Compound, Space group, Method, Remark, Enthalpy of mixing ΔH_mix from the R3c end members PbHfO3 and SnHfO3 [meV/atom]
SnPbHf2O6, R3m, hybrid DFT (HSE06), doubtful: it includes the strain energy of another functional's geometry, 1.421